Compound & Space group & Case & Theory & Remark & Surface energy [J/m²] \\
\hline
RhPd5 & P4/mmm & (101) surface, 5.3 Å film & r2SCAN+SOC & doubtful: it includes the strain energy of another functional's geometry & 1.88 \\
monoclinic CuNi$_{2}$ & C2/c & (001) slab, 8.1 Å thick film & GGA-PBEsol & - & 2.03 \\